Within r2SCAN, monoclinic K5AuBr4 (C2/m, #12) is found to have an ε∞ (isotropic average) of 2.688 and a static refractive index n(0) averaged over directions of 1.640.
Within PET-OMat-S (machine-learned potential), orthorhombic Ag2CdGeS2Te2 (Fmm2, #42) (remark: without LO-TO splitting) is found to have a highest Γ-point phonon frequency of 300 1/cm.
Ga2Al5P7 (Imm2) was studied in r²SCAN+D4 (remark: doubtful: it includes the strain energy of another functional's geometry), where its ΔEf equals -0.67 eV per atom.
Within r²SCAN+SOC, wulfenite (PbMoO4) (I41/a) is found to have a computed minimum direct band gap of 2.989 eV.